Ga$_{4}$Te$_{3}$Se (P3m1, #156), Br$_{Te}$ center (site 2 of 3), 1 in 12
functional: DFT (LDA)
remark: doubtful: it includes the strain energy of another functional's geometry
energy of substitution: -0.17 eV

MgZnSnO$_{4}$ (Imma, #74)
functional: DFT-PBE
remark: doubtful
hole effective mass (harmonic mean over directions): 2.277 m₀

elpasolite cesium sodium yttrium fluoride, neutral H$_{i}$ center, 30-atom cell, from the pure elements
functional: DFT-PBE
formation energy: 4.21 eV

FePdSi$_{4}$(11$\bar{2}$0) slab (R$\bar{3}$m, #166), 3.8 Å film
functional: SevenNet-l3i5 (machine-learned potential)
surface energy: 1.40 J m⁻²

orthorhombic NiGe (Pnma), (010) surface, 7.0 Å film
functional: DFT-PBE
surface energy: 1.43 J m⁻²

Fe2Co3 (C2/m)
functional: DFT-PBEsol
smallest interatomic separation: 2.449 angstrom

HfZrCN(11$\bar{2}$0) slab (R3m, #160), 6.5 Å film
functional: DFT-PBEsol
work function: 3.42 eV

tetragonal tungsten disilicide(001) slab, 3.9 Å film
functional: DFT-PBE
mean nearest-neighbour distance: 2.537 angstrom
film thickness t from the outermost nuclear positions: 2.503 angstrom
smallest interatomic separation: 2.503 angstrom

Sn$_{2}$SiGe$_{3}$(11$\bar{2}$0) slab (P3m1, #156), 4.2 Å film, hydrogen-capped
functional: DFT-PBE
nucleus-to-nucleus film thickness excluding hydrogen atoms: 2.269 angstrom
d$_{min}$ (non-H atoms only): 2.415 angstrom

Sc3Ga2AlN6 (Cm), neutral Ga vacancy (site 2 of 2), 36-atom cell
functional: PBEsol0
calculated widest band gap in the vicinity of the Fermi level: 1.598 eV
calculated ε(lowest unoccupied) − ε(highest occupied): 1.580 eV
largest local magnetic moment (spin contribution): 0.619 μ_B

Co3Ir (Pmm2)
functional: DFT-r2SCAN
calculated E$_{gap}$: 0.00 eV

L12 yttrium trialuminide, Zn$_{Al}$ center, 1 in 24
functional: DFT-PBEsol
energy of substitution: 0.08 eV

rhombohedral bismuth triiodide, 2D sheet, 1 layer
functional: DFT (LDA)
m$_{e}$*: 0.42 m₀

Si$_{5}$C$_{4}$Ge (Cm, #8), B$_{C}$ center (site 3 of 4), 1 in 12
functional: DFT-r2SCAN
lattice parameter a: 10.86 angstrom
lattice constant b: 3.162 angstrom
unit-cell edge length c: 8.049 angstrom
average nearest-neighbor distance at the 4-coordinate dopant site: 1.965 angstrom
volumetric strain based on volume per atom: 1.317 %

TiTaRu$_{2}$(110) slab (P4/mmm, #123), 4.3 Å film
functional: DFT-PBEsol
remark: doubtful
electronic density of states near the Fermi level (within about 0.2 eV): 0.803 states/eV per atom

InAlP$_{2}$ (P3m1, #156), neutral V$_{Al}$ center (site 1 of 2), 32-atom cell
functional: DFT-PBE
remark: doubtful: the moment doesn't fit the electron count, so bands are partly filled on this k-mesh
net spin magnetisation per cell: 1.536 μ_B
largest local magnetic moment (spin contribution): 0.193 μ_B